First-principles data

CuGeAsTe (R3m, #160) / HSE06 (remark: without LO-TO splitting) / ω_max(Γ): 253 cm⁻¹
Mg2Al2S2Se3 (P-3m1), -4.5% uniaxial strain along [1-100], other dimensions held / r2SCAN+D3(BJ) (remark: without LO-TO splitting) / ω_max(Γ): 596 cm⁻¹
Ba2TiOS3 (Immm) / HSE06 (remark: without LO-TO splitting) / ω_max(Γ): 358 cm⁻¹
Pb3SeTe2 (P-3m1, #164) / LDA (remark: without LO-TO splitting) / ω_max(Γ): 134 cm⁻¹